DFT (LDA) predicts that TaSnSe$_2$ (P$\bar{6}$m2) (-2.25% uniaxial strain along [1-100]) has a DOS within ~0.2 eV of E$_F$ of 0.409 states/eV per atom and an average Fermi velocity of 5.101 10⁵ m/s.
MS2 gives HfNiAl5 (P4/mmm) a formation energy from the elements of -0.41 eV per atom.
MACE-MPA-0 (machine-learned potential) predicts that Co$_4$Al$_3$Ge (P4/mmm) (-1% biaxial strain in the (001) plane) has a wavenumber of the lowest-lying optical phonon at the Brillouin zone centre (negative if imaginary) of 111.7 cm⁻¹.
MACE-MPA-0 (machine-learned potential) gives ZnAl4P4S (R3m) an elastic stiffness constant C$_{44}$ of 32.63 GPa, a ν$_{VRH}$ of 0.306, a longitudinal sound speed in the polycrystalline material of 7.263 km/s, a shear sound speed (polycrystalline) of 3.839 km/s and a Debye temperature derived from elastic moduli of 465.7 K.
mBJ predicts that Na2CuAsS4 (I-42m) has an effective mass of electrons of 0.72 mₑ.
DFT-r2SCAN gives KGdTe$_2$ (R$\bar{3}$m) (-0.8% uniaxial strain along [0001]) a wavenumber of the lowest-lying optical phonon at the Brillouin zone centre (negative if imaginary) of 89.12 cm⁻¹.
AM05 predicts that Hf3Mn2In (Cmmm) has a formation energy from the elements of -0.08 eV per atom.
PBEsol+DMFT predicts that SrCaRh$_4$Sn$_4$ (Cmmm) (-1.5% uniaxial strain along [001]) has a largest lasting magnetic moment of any d shell in the paramagnetic regime of 0.033 μ_B, a largest instantaneous d-electron local moment of 1.137 μ_B and a mass enhancement factor of 1.066.
PET-MAD-S 1.6 (machine-learned potential) gives BaZn$_3$Si (R3m) a formation energy from the elements of -0.09 eV per atom.
MACE-MPA-0 (machine-learned potential) gives MoPt (P4/mmm) (remark: without LO-TO splitting) a highest phonon wavenumber at q = 0 (without LO–TO splitting) of 168 cm⁻¹.
LDA+U gives Zn$_2$SeCl$_2$ (P$\bar{3}$m1) a calculated min. direct gap of 1.543 eV.
DFT (LDA) predicts that Bi$_2$Te$_5$ (C2/m) has a DOS within ~0.2 eV of E$_F$ of 0.341 states/eV per atom.
DFT-r2SCAN gives PbSn3SeS3 (Amm2) an avg. distance from S to its 6 NNs of 2.965 Å.
PET-OMAD-S (machine-learned potential) predicts that SrMgTe$_2$ (R$\bar{3}$m) has a Hill-averaged shear modulus G$_H$ of 23.38 GPa, a Hill-averaged Young's modulus of 58.88 GPa, an elastic stiffness constant C$_{11}$ of 68.43 GPa, an elastic stiffness constant C$_{12}$ of 24.16 GPa, an elastic stiffness constant C$_{13}$ of 27.72 GPa and an elastic stiffness constant C$_{33}$ of 70.66 GPa.
PET-OMat-S (machine-learned potential) gives CdSe (Fm-3m) (+2% biaxial strain in the (001) plane) a wavenumber of the lowest-lying optical phonon at the Brillouin zone centre (negative if imaginary) of 39.37 cm⁻¹.
DFT-PBEsol predicts that Ga$_2$AlPSb$_2$ (Imm2) has a calculated E$_g$ of 0.61 eV.
DFT-PBEsol gives Sr$_2$PdSe (R$\bar{3}$m) an atomic volume of 29.2 A^3/atom.
DFT-PBEsol predicts that Si$_3$CSn$_2$ (Imm2) has a wavenumber of the lowest-lying optical phonon at the Brillouin zone centre (negative if imaginary) of 56.35 cm⁻¹.
DFT-r2SCAN predicts that rhombohedral perovskite lanthanum aluminate (remark: without LO-TO splitting) has a highest phonon wavenumber at q = 0 (without LO–TO splitting) of 771 cm⁻¹.
DFT-HSE06 gives ordered SrMg$_{0.5}$Zn$_{0.5}$ (P4mm) a formation energy from the elements of -0.02 eV per atom.
HISS+SOC predicts that Ag2HgSnS2TeSe (Cm) has an atomic volume of 27.4 A^3/atom.
DFT-r2SCAN gives Ti$_6$Al$_3$C$_2$N (Cm) (-1.2% biaxial strain in the (010) plane) an a of 5.178 Å, a b lattice parameter of 9.131 Å, a c-axis length of 6.988 Å, a ρ of 4.214 g/cc, an average nearest-neighbor distance of 2.259 Å and a distance from carbon to the closest atom in its first coordination shell of 2.073 Å.
DFT-HSE06 predicts that ScTaO4 (Pnc2) has an atomic volume of 11.6 A^3/atom.
vdW-DF2 predicts that MnZn$_3$Te$_4$ (P$\bar{4}$2m) (+0.8% biaxial strain in the (110) plane) has a magnetization M of 0.00 μB per atom.